DFT results

LDA predicts that AlSb (P42/mnm) has a computed band gap of 0.71 eV. Measurements on AlSb (sphalerite, F-43m) find a band gap of 1.6 eV (298 K). EV93 predicts that a Sc2In2S(11-20) slab (R-3m) (8.7 Å slab) has a work function of 2.73 eV. DD-RSH-CAM predicts that a neutral O vacancy (V_O) (site 4 of 4) in CaB2O4 (P1) (supercell of 28 atoms) has a computed widest gap near the Fermi level of 7.244 eV and a computed gap between filled and empty levels of 7.244 eV. HSE06+D3(BJ) predicts that a neutral C-on-N antisite in C3N (Cmmm) (32-atom cell) (remark: doubtful) has a net spin moment of the cell of 0.000 μB. PBEsol predicts that MgTaOs2 (P4/mmm) has a density of states within about 0.4 eV of the Fermi level of 0.628 states/eV per atom, a shear modulus (Hill average) of 104.7 GPa, a Young's modulus (Hill average) of 269.2 GPa, an elastic constant C11 of 369.1 GPa, an elastic constant C12 of 170.9 GPa and an elastic constant C13 of 142.0 GPa. PBEsol predicts that a Sr-for-K substitution (Sr_K) in K2B2ZrO6 (R-3m) (1 out of 8) has a computed widest gap near the Fermi level of 3.692 eV and a computed gap between filled and empty levels of 0.000 eV. optB86b-vdW gives a HfTiNiSi2(100) slab (I-4m2) (9.5 Å slab) a work function of 4.21 eV. PBEsol predicts that a neutral Mn vacancy (next to 4 Fe and 4 Mn) in Mn2FeAs (F-43m) (32-atom cell) (remark: doubtful) has a density of states within about 0.4 eV of the Fermi level of 0.706 states/eV per atom, a spin polarisation near the Fermi level of 61.13 %, a net spin moment of the cell of 17.02 μB and a largest spin moment on one atom of 2.539 μB. PBEsol predicts that a CsErS2(11-20) slab (R-3m) (8.1 Å slab) has a largest spin moment on one atom of 2.770 μB. r2SCAN+SOC gives a neutral Ta antisite on the Ru site (Ta_Ru) in Ta2Ru (Cmcm) (supercell size: 36 atoms, chemical potential limit: Ru-rich) (remark: doubtful: it includes the strain energy of another functional's geometry) a formation energy of 0.63 eV. PET-MAD-S 1.6 (machine-learned potential) predicts that Zr3Sn (Pm-3m) has an elastic constant C11 of 90.14 GPa, an elastic constant C12 of 94.16 GPa and an elastic constant C44 of 50.89 GPa. r2SCAN+SOC predicts that a Mg5In2Sn2(001) slab (C2/m) (12.4 Å slab) has a density of states within about 0.2 eV of the Fermi level of 0.373 states/eV per atom.